Q: What does DFT-PBEsol give for Al8Cu4Np (I4/mmm) (+4.5% equibiaxial strain in (001)) (remark: doubtful: the result may have an error that comes from the set-up or the analysis)?
A: The max. atomic spin moment ms is 3.712 μ_B.